Simulation summary

wurtzite GaN (P63mc), Li on Ga's site next to a vacancy of N
functional: r²SCAN
E_rel (lowest found at r = 3.23 Å, q = +1, zero at the nearest pair): 0.99 eV
E_rel (lowest found at r = 3.73 Å, q = +1, zero at the nearest pair): 1.40 eV
E_rel (lowest found at r = 3.74 Å, q = +1, zero at the nearest pair): 1.45 eV
E_rel (lowest found at r = 4.54 Å, q = +1, zero at the nearest pair): 1.42 eV

4H-silicon carbide, B-O pair (B_Si–O_C)
functional: r²SCAN
E_rel (lowest found at r = 3.61 Å, q = +1, zero at the nearest pair): 1.65 eV